Simulation summary

When an In atom (with a share of the trapped electrons; neighbours O at 2.08, 2.20, 2.34 and 2.37 Å; nearest metal In at 2.94 Å; 1.63 Å from the defect) at an O vacancy (charge 0; the missing O was bonded to 3 In; nearest metals In at 1.6 Å, In at 2.0 Å, In at 2.2 Å, Ga at 3.0 Å and Zn at 3.2 Å) in amorphous In-Ga-Zn-O (In:Ga:Zn = 4:2:3) is calculated with r²SCAN (remark: not checked against measurements; a learned potential made the glass; with the core hole its sign may differ), the initial-state In 1s binding-energy shift (relative to its element's mean in the defect-free film) is 0.22 eV and the initial-state In 1s binding-energy shift (relative to the same atom without the defect) is 0.54 eV.

We ran r²SCAN on an In atom (neighbours O at 2.04, 2.06, 2.09 and 2.23 Å; H at 1.87 Å; nearest metal Ga at 3.00 Å; 1.87 Å from the defect) at an O vacancy holding one H (charge +1; as H on metal; the missing O was bonded to 3 In; nearest metals In at 2.0 Å, In at 2.1 Å, In at 2.5 Å, Ga at 3.2 Å and In at 3.5 Å) in amorphous In-Ga-O with In:Ga = 1:1 (remark: not checked against measurements; a learned potential made the glass; without the cell's charged background, about 0.2 eV higher per unit of positive charge; with the core hole its sign may differ) and found that its initial-state In 1s binding-energy shift (relative to its element's mean in the defect-free film) is 0.29 eV and its initial-state In 1s binding-energy shift (relative to the same atom without the defect) is 0.63 eV.

We ran r²SCAN on an In atom (with a share of the trapped electrons; neighbours O at 2.17, 2.21, 2.25 and 2.26 Å; nearest metal Ga at 2.75 Å; 1.69 Å from the defect) at an O vacancy (charge 0; the missing O was bonded to 1 In, 1 Ga and 1 Zn; nearest metals Ga at 1.5 Å, In at 1.7 Å, Zn at 2.0 Å, Ga at 3.1 Å and Zn at 3.5 Å) in amorphous In-Ga-Zn-O (In:Ga:Zn = 2:1:1) (remark: not checked against measurements; a learned potential made the glass; with the core hole its sign may differ) and found that its initial-state In 1s binding-energy shift (relative to its element's mean in the defect-free film) is 0.58 eV and its initial-state In 1s binding-energy shift (relative to the same atom without the defect) is 0.50 eV.

When an In atom (bonded to 5 O; 3.80 Å from the defect) at an O vacancy (charge +2; the missing O was bonded to 2 In and 2 Zn; nearest metals In at 2.4 Å, Zn at 2.4 Å, Zn at 2.5 Å, In at 2.7 Å and Ga at 3.4 Å) in low-density amorphous structure of InGaZnO4 at 5.24 grams per cubic centimetre is calculated with r²SCAN (remark: not checked against measurements; a learned potential made the glass; without the cell's charged background, about 0.2 eV higher per unit of positive charge; with the core hole its sign may differ), the initial-state In 1s binding-energy shift (relative to its element's mean in the defect-free film) is 0.23 eV and the initial-state In 1s binding-energy shift (relative to the same atom without the defect) is 0.32 eV.

We ran r²SCAN on an In atom (bonded to 5 O; 3.82 Å from the defect) at an O vacancy (charge +2; the missing O was bonded to 3 In; nearest metals In at 1.9 Å, In at 2.2 Å, In at 2.6 Å, In at 3.5 Å and In at 3.7 Å) in amorphous In-Ga-Zn-O (In:Ga:Zn = 10:1:1) (remark: not checked against measurements; a learned potential made the glass; the structure isn't a minimum in HSE06; includes a lasting rearrangement of the glass; without the cell's charged background, about 0.2 eV higher per unit of positive charge; with the core hole its sign may differ) and found that its initial-state In 1s binding-energy shift (relative to its element's mean in the defect-free film) is 0.12 eV and its initial-state In 1s binding-energy shift (relative to the same atom without the defect) is -0.32 eV.

We ran r²SCAN on an In atom (bonded to 5 O; to 6 O without the defect; 2.91 Å from the defect) at interstitial H (charge +1; as a hydroxyl; nearest metals Zn at 2.3 Å, In at 2.5 Å, Zn at 2.7 Å, Zn at 2.7 Å and Zn at 2.8 Å) in amorphous In-Zn oxide (In:Zn = 1:3) (remark: not checked against measurements; a learned potential made the glass; includes a lasting rearrangement of the glass; without the cell's charged background, about 0.2 eV higher per unit of positive charge; with the core hole its sign may differ) and found that its initial-state In 1s binding-energy shift (relative to its element's mean in the defect-free film) is 0.05 eV and its initial-state In 1s binding-energy shift (relative to the same atom without the defect) is 0.20 eV.

When an In atom (with a share of the trapped electrons; neighbours O at 2.07, 2.21, 2.24 and 2.33 Å; nearest metal In at 2.84 Å; 2.47 Å from the defect) at interstitial H (charge -1; as a hydroxyl; nearest metals In at 2.4 Å, In at 2.5 Å, In at 2.8 Å, In at 2.9 Å and In at 2.9 Å) in amorphous In-Ga-Zn oxide (In:Ga:Zn = 4:1:1) is calculated with r²SCAN (remark: not checked against measurements; a learned potential made the glass; it may ionize in a larger cell; metals trap two of the electrons, and in HSE06 such forms are almost never as stable as charge +1; includes a lasting rearrangement of the glass; without the cell's charged background, about 0.2 eV higher per unit of positive charge; with the core hole its sign may differ), the initial-state In 1s binding-energy shift (relative to its element's mean in the defect-free film) is 0.28 eV and the initial-state In 1s binding-energy shift (relative to the same atom without the defect) is 0.70 eV.

When an In atom (bonded to 5 O; 2.85 Å from the defect) at interstitial H (charge +1; as a hydroxyl; nearest metals In at 2.6 Å, In at 2.6 Å, In at 2.9 Å, In at 3.0 Å and In at 3.2 Å) in amorphous In2O3 is calculated with r²SCAN (remark: not checked against measurements; a learned potential made the glass; without the cell's charged background, about 0.2 eV higher per unit of positive charge; with the core hole its sign may differ), the initial-state In 1s binding-energy shift (relative to its element's mean in the defect-free film) is 0.19 eV and the initial-state In 1s binding-energy shift (relative to the same atom without the defect) is -0.01 eV.

We ran r²SCAN on an In atom (bonded to 6 O; 3.96 Å from the defect) at an O vacancy (charge 0; the missing O was bonded to 1 In and 2 Ga; nearest metals Ga at 1.6 Å, Ga at 1.8 Å, In at 2.2 Å, Ga at 3.2 Å and Ga at 3.5 Å) in amorphous In-Ga-O with In:Ga = 1:2 (remark: not checked against measurements; a learned potential made the glass; with the core hole its sign may differ) and found that its initial-state In 1s binding-energy shift (relative to its element's mean in the defect-free film) is -0.29 eV and its initial-state In 1s binding-energy shift (relative to the same atom without the defect) is -0.10 eV.

We ran r²SCAN on an In atom (neighbours O at 2.08, 2.10, 2.12 and 2.12 Å; H at 1.82 Å; nearest metal In at 3.08 Å; 1.82 Å from the defect) at interstitial H (charge -1; as H on metal; nearest metals In at 1.8 Å, In at 1.9 Å, Zn at 2.2 Å, Zn at 2.9 Å and Zn at 3.2 Å) in amorphous In-Ga-Zn-O (In:Ga:Zn = 1:1:2) (remark: not checked against measurements; a learned potential made the glass; usually not the lowest form at this charge; includes a lasting rearrangement of the glass; without the cell's charged background, about 0.2 eV higher per unit of positive charge; with the core hole its sign may differ) and found that its initial-state In 1s binding-energy shift (relative to its element's mean in the defect-free film) is -0.30 eV and its initial-state In 1s binding-energy shift (relative to the same atom without the defect) is -0.18 eV.

We ran r²SCAN on an In atom (bonded to 5 O; to 4 O without the defect; 3.53 Å from the defect) at interstitial H (charge -1; as H on metal; nearest metals Ga at 1.5 Å, Ga at 2.6 Å, Ga at 2.9 Å, In at 2.9 Å and In at 3.3 Å) in amorphous In-Ga-O with In:Ga = 2:1 (remark: not checked against measurements; a learned potential made the glass; usually not the lowest form at this charge; includes a lasting rearrangement of the glass; without the cell's charged background, about 0.2 eV higher per unit of positive charge; with the core hole its sign may differ) and found that its initial-state In 1s binding-energy shift (relative to its element's mean in the defect-free film) is -0.27 eV and its initial-state In 1s binding-energy shift (relative to the same atom without the defect) is -0.35 eV.

When an In atom (bonded to 5 O; to 6 O without the defect; 2.69 Å from the defect) at interstitial H (charge -1; as a hydroxyl; nearest metals Zn at 2.4 Å, Zn at 2.5 Å, In at 2.7 Å, In at 2.7 Å and In at 3.5 Å) in amorphous In-Zn-O with In:Zn = 5:1 is calculated with r²SCAN (remark: not checked against measurements; a learned potential made the glass; it may ionize in a larger cell; metals trap two of the electrons, and in HSE06 such forms are almost never as stable as charge +1; includes a lasting rearrangement of the glass; without the cell's charged background, about 0.2 eV higher per unit of positive charge; with the core hole its sign may differ), the initial-state In 1s binding-energy shift (relative to its element's mean in the defect-free film) is 0.02 eV and the initial-state In 1s binding-energy shift (relative to the same atom without the defect) is 0.10 eV.

We ran r²SCAN on an In atom (bonded to 5 O; 3.83 Å from the defect) at an O vacancy holding two H (charge 0; as two H on metals; the missing O was bonded to 1 In and 2 Ga; nearest metals Ga at 1.9 Å, Ga at 2.0 Å, In at 2.3 Å, In at 3.2 Å and Ga at 3.2 Å) in amorphous In-Ga-O with In:Ga = 3:1 (remark: not checked against measurements; a learned potential made the glass; with the core hole its sign may differ) and found that its initial-state In 1s binding-energy shift (relative to its element's mean in the defect-free film) is -0.15 eV and its initial-state In 1s binding-energy shift (relative to the same atom without the defect) is 0.12 eV.

When an In atom (with a share of the trapped electrons; neighbours O at 2.15, 2.19, 2.32, 2.44 and 2.61 Å; nearest metal In at 2.83 Å; 2.63 Å from the defect) at interstitial H (charge -1; as a hydroxyl; nearest metals Ga at 2.3 Å, In at 2.4 Å, In at 2.6 Å, Zn at 2.7 Å and In at 2.9 Å) in amorphous In-Ga-Zn-O (In:Ga:Zn = 2:1:2) is calculated with r²SCAN (remark: not checked against measurements; a learned potential made the glass; metals trap two of the electrons, and in HSE06 such forms are almost never as stable as charge +1; without the cell's charged background, about 0.2 eV higher per unit of positive charge; with the core hole its sign may differ), the initial-state In 1s binding-energy shift (relative to its element's mean in the defect-free film) is 0.39 eV and the initial-state In 1s binding-energy shift (relative to the same atom without the defect) is -0.10 eV.

When an In atom (bonded to 6 O; 3.45 Å from the defect) at interstitial H (charge +1; as a hydroxyl; nearest metals In at 2.4 Å, In at 2.6 Å, In at 2.8 Å, In at 2.9 Å and In at 3.4 Å) in amorphous In-Ga-Zn-O (In:Ga:Zn = 3:1:2) is calculated with r²SCAN (remark: not checked against measurements; a learned potential made the glass; without the cell's charged background, about 0.2 eV higher per unit of positive charge; with the core hole its sign may differ), the initial-state In 1s binding-energy shift (relative to its element's mean in the defect-free film) is 0.02 eV and the initial-state In 1s binding-energy shift (relative to the same atom without the defect) is -0.04 eV.

When an In atom (bonded to 6 O; 3.69 Å from the defect) at an O vacancy holding two H (charge +2; as one H on metal and a hydroxyl; the missing O was bonded to 2 In and 1 Zn; nearest metals In at 1.9 Å, Zn at 2.3 Å, In at 2.6 Å, Ga at 2.9 Å and Ga at 3.3 Å) in amorphous In-Ga-Zn oxide (In:Ga:Zn = 3:2:1) is calculated with r²SCAN (remark: not checked against measurements; a learned potential made the glass; without the cell's charged background, about 0.2 eV higher per unit of positive charge; with the core hole its sign may differ), the initial-state In 1s binding-energy shift (relative to its element's mean in the defect-free film) is 0.20 eV and the initial-state In 1s binding-energy shift (relative to the same atom without the defect) is -0.05 eV.